First-principles data

- Langmuir–Hinshelwood step CH$_3$OH* + O* → CH$_3$O* + OH* on the (110) surface of Mo precovered with 6.2 O per nm², 1.12 nm² of surface per periodic cell: harmonic transition-state theory on RPBE//rev-vdW-DF2 log10 k$_{fwd}$ (s⁻¹ per site, unit coverages) at 200 °C 9.6, log10 k$_{fwd}$ (s⁻¹ per site, unit coverages) at 300 °C 10.2, log10 k$_{fwd}$ (s⁻¹ per site, unit coverages) at 400 °C 10.6, lg(k$_{rev}$/s⁻¹) at 300 °C, site-normalised, unit coverages 7.6
- gas-phase ligand exchange Ni(CH2CHCH2)Cp + SiH2I2 → NiCpI + SiH2ICH2CHCH2: PBE0-D3(BJ)//ωB97X-D3(BJ) (remark: not checked against measurements) transition-state enthalpy relative to the separated reactants at 298 K for the triplet pathway 63.1 kJ mol⁻¹
- gas-phase conversion of SiH$_3$N(CH$_3$)$_2$ to CH$_3$N(CH$_3$)SiH$_2$PH$_2$ via protonolysis by PH$_3$ with release of H$_2$: transition-state theory with Eckart tunneling on r2SCAN-D4//ωB97X-D3(BJ) (remark: the same calculation in ωB97M-V missed its lab check on rates) log10 k$_{HPL}$ at 100 °C (k in cm³/molecule/s) -39.9, log10 k$_{HPL}$ at 200 °C (k in cm³/molecule/s) -34.6, log10 k$_{HPL}$ at 300 °C (k in cm³/molecule/s) -31.1, log10 k$_{HPL}$ at 400 °C (k in cm³/molecule/s) -28.5
- free-standing (100) slab of nonpolar orthorhombic (Pbcn) ZrO$_2$ with 6 cation layers, indices for (a, b, c) = (5.0, 5.6, 5.2) Å, substitutional NH on O sites, 1 per 29 Å² on each side: one-shot HSE06 on r2SCAN+rVV10 orbitals and geometries (remark: this method missed its lab check; the Pbcn crystal isn't quite a minimum; it may have no barrier to the lower form; sensitive to the arrangement of H; only metastable; the k-mesh can miss a band edge) mean bulk-based ionization potential (IP) of the top and bottom surfaces 7.47 eV
- a 4-layer stack of H-MoTe2 in AbA BcB CaC AbA stacking, sites lettered from the bottom, anions in capitals: optB86b-vdW (remark: not checked against measurements; sensitive to the choice of valence shells) binding energy per pair of adjacent layers 24.89 meV Å⁻²
- the aqueous cleavage of the Si-O bond of SiF3-OSi(CH3)3 (a cluster model of a silylated oxide or low-k film) by water, 3 further explicit waters, in pure water, associative path: ωB97M-V/SMD//B3LYP-D4 (remark: this method missed its lab check) electronic energy of the second transition state (hydrogen transfer) with respect to the isolated reactants -23.9 kJ mol⁻¹
- borosilicate glass with four B to 15 Si (modelled as Si30B8O72), reaction Si-O + H2 → Si-H + H-O of one molecule with one Si-O bond, at one 1.62 Å bond picked for a low transition state, with the attacked Si bonded to 4 O, and the leaving O to 1 B and 1 Si at an angle of 136° to the bond: PBE0-D3(BJ) on r2SCAN+rVV10 geometries (remark: not checked against measurements; the glass is a bond-switching model) relative energy ΔE of the reactant complex (free gas + empty glass = 0) -0.14 eV
- Si-rich a-SiN:H with 13 at.% H (Si$_{52}$N$_{56}$H$_{16}$ model), reaction Si-Si + HCl → Si-Cl + H-Si of one molecule with one Si-Si bond, a single Si–Si bond, 2.6 Å, chosen for a low product, whose attacked Si has 2 N and 2 Si nearest neighbours and whose leaving Si has 1 N and 3 Si at angles of 109°, 112° and 126° to it: rev-vdW-DF2 on r2SCAN+rVV10 geometries (remark: the same calculation in r2SCAN+rVV10 missed its lab check on reaction energies; the glass is a bond-switching model; the molecule splits at another bond first) reaction energy relative to the gas-phase molecule and the pristine glass (negative = exothermic) -0.77 eV